Na2W2O7 (Cmce)
functional: GGA-PBE
heat of formation: -2.2 eV atom⁻¹
experiment: formation enthalpy = -2401 kJ/mol

chalcopyrite ZnSnP2 (I-42d, #122)
functional: vdW-DF2
remark: without LO-TO splitting
highest phonon wavenumber at q = 0 (without LO–TO splitting): 311 cm-1

K2SO4 (Pnma)
functional: revPBE
heat of formation: -1.7 eV atom⁻¹
experiment: formation enthalpy = -1437.8 kJ/mol, or -2.1288 eV/atom (arcanite, 298 K)

Li3Al2 (R-3m)
functional: BEEF-vdW, with its ensemble's spread
heat of formation: -0.2 eV atom⁻¹